Crystal & Symmetry & Case & Theory & Result \\
\hline
B2 RbBr & - & +1.5% uniaxial strain along [110] & PBE & electron effective mass 0.33 m_e \\
HfNiSi & F-43m & -1.5% biaxial strain in the (001) plane & HSE06 & calculated band gap 0.81 eV \\
orthorhombic Mn$_2$CoNi & Pmmm & at 12 GPa & PBE & longest distance from Ni to its first shell of neighbours 2.474 Å; change in volume -5.990 % \\
SnBiSbS4 & - & sheet & PBEsol & lowest optical phonon at the zone centre (negative if imaginary) 35.31 cm⁻¹ \\